Calculated properties

Calculations on GeSi7 (P-4m2) with PET-OMAD-S (machine-learned potential) yield a bulk modulus of 85 GPa.
Calculations on intermetallic WOs2Ni (P4/mmm, No. 123) (on the lattice of WFe2Ni) with DFT (PBEsol) yield a bulk modulus of 699 GPa.
With EAM (force field), we obtain for intermetallic Ag8Ni (I4/mmm, No. 139) a bulk modulus of 112 GPa.
With PET-MAD-S 1.6 (machine-learned potential), we obtain for La4Zn4SiGe3 (C2, No. 5) a bulk modulus of 61 GPa.
With SevenNet-l3i5 (machine-learned potential), we obtain for ScPd6Bi (P4/mmm) a bulk modulus of 144 GPa.
Calculations on Hg3ZnSTe3 (R3m, No. 160) with Stillinger-Weber (force field) yield a bulk modulus of 50 GPa.
Calculations on CoPtNi2Si4 (cobalt platinum nickel silicide) (I4mm, No. 107) with PET-OMat-S (machine-learned potential) yield a bulk modulus of 154 GPa.
With r2SCAN meta-GGA, we obtain for La2NiSb (lanthanum nickel antimonide) (Pnma, No. 62) a bulk modulus of 56 GPa.
With MACE-MPA-0 (machine-learned potential), we obtain for scandium oxide fluoride (R-3m, No. 166) a bulk modulus of 144 GPa.
With PET-MAD-S 1.6 (machine-learned potential), we obtain for intermetallic Ba3NaMg4 (P4/mmm, No. 123) a bulk modulus of 16 GPa.
Calculations on Ag7Ni2 (I4/mmm) with PET-OMat-S (machine-learned potential) yield a bulk modulus of 103 GPa.
With r2SCAN meta-GGA, we obtain for MnP-type palladium monosilicide (Pnma, No. 62) a bulk modulus of 163 GPa.
With r2SCAN meta-GGA, we obtain for IrNi4Ag (P3m1) a bulk modulus of 189 GPa.
Calculations on intermetallic WRu8 (I4/mmm, No. 139) with GFN1-xTB (tight binding) yield a bulk modulus of 219 GPa.
With DFT (PBEsol), we obtain for In8Bi2AsP3 (Pm, No. 6) a bulk modulus of 56 GPa.
With MACE-MPA-0 (machine-learned potential), we obtain for intermetallic HfZrZn12In2 (I4/mmm, No. 139) (on the lattice of HfZrPd12In2) a bulk modulus of 90 GPa.